NiCo₆Ge (P6̄m2, no. 187); PET-OMat-S (machine-learned potential); lowest zone-center optical phonon frequency (negative if imaginary) 115.2 cm^-1
CoCuAl₂ (P4/mmm, no. 123); PET-OMat-S (machine-learned potential); lowest zone-center optical phonon frequency (negative if imaginary) 148.6 cm^-1
Y₃Au₂Mg₃ (P6̄2m, no. 189); PET-OMat-S (machine-learned potential); lowest zone-center optical phonon frequency (negative if imaginary) 48.81 cm^-1
CoAu₅ (Cmmm, no. 65); EAM (force field) (remark: not the ground state); lowest zone-center optical phonon frequency (negative if imaginary) 70.13 cm^-1